DFT results

[PBEsol] CoCu3Al4 (P4/mmm), (110) surface, 6.2 Å film: net magnetization = 0.00 Bohr magnetons per atom
[r2SCAN] ZnRhF6 (R-3), (10-10) surface, 5.8 Å film: net magnetization = 0.12 Bohr magnetons per atom
[r²SCAN+rVV10] Rb2LiCrBr6 (P-3m1): net magnetization = 0.30 Bohr magnetons per atom
[r2SCAN] MnAg₃F₇, thin film exposing the (010) face, approximately 11 Å thick, indexed in the unit cell of the ordered structure: net magnetization = 0.27 Bohr magnetons per atom